DFT results

Al4HfZrO10 [Amm2]
functional: DFT-r2SCAN
average distance from Hf to its 6 nearest neighbors: 2.072 angstrom

CHf₂N [C2/m]
functional: DFT (LDA)
average distance from Hf to its 6 nearest neighbors: 2.263 angstrom